First-principles data

When Au substituting for Hf in ordered Hf<sub>0.5</sub>Zr<sub>0.5</sub>O<sub>2</sub> in Pc, No. 7 (overall spin moment 1 μB when the defect charge is -4, 0 μB when it is -5, metastable arrangement when it is -4) is calculated with HISS (remark: one charge is never the lowest (negative U); it has rearranged away from the named sites; an unsure charge correction; such values missed their lab check), the ΔE<sub>rel</sub> at q = -4, initial geometry q = -5 is 1.13 eV, the Huang–Rhys factor in charge state -4, starting from the geometry of charge state -5 is 45, the energy of the effective phonon mode at charge -4, 1D configuration coordinate for the -4/-5 transition is 20 meV, the ΔE<sub>rel</sub> at q = -5, initial geometry q = -4 is 1.19 eV, the Huang–Rhys factor in charge state -5, starting from the geometry of charge state -4 is 45 and the energy of the effective phonon mode at charge -5, 1D configuration coordinate for the -4/-5 transition is 22 meV.